BaCaTe₂ (space group P4/mmm) was studied in PET-OMAD-S (machine-learned potential), where its bulk modulus equals 37 GPa.
Within RPA@r2SCAN, InTe₂ (space group C2/m) (remark: doubtful: it includes the strain energy of another functional's geometry) is found to have a formation energy of -0.21 eV/atom.
Within HSE06, tungsten tetraboride (WB₄) (space group Immm) (sheared by +1.12% between the [100] and [010] axes) is found to have a theoretical band gap of 0.00 eV.
Zr₄Ta₂SiC₄ (space group C2/m) (pressure: 8 GPa) was studied in vdW-DF-cx, where its density of states within about 0.4 eV of the Fermi level equals 0.332 states/eV per atom.
MgTiPd4 (space group Cmmm) was studied in PBEsol, where its volume equals 15.0 Å³/atom.
Within PBEsol, Ag2Al (space group Cmmm) (-0.5% uniaxial strain along [010]) is found to have a density of states within about 0.2 eV of the Fermi level of 0.259 states/eV per atom.
MgVF₆ (space group C2/m) (under biaxial strain of +2% in the (100) plane, other dimensions fixed) was studied in HISS, where its largest spin moment on one atom equals 0.833 μB.
Within r2SCAN, Hg₄SnSe₂Te₃ (space group Imm2) is found to have a density of 8.947 g/cm³, a mean distance to the nearest neighbour of 2.921 Å, a lattice constant a of 4.257 Å, a lattice constant b of 5.913 Å, a lattice constant c of 21.55 Å and a mean distance from the Hg site to its 6 nearest neighbours of 3.019 Å.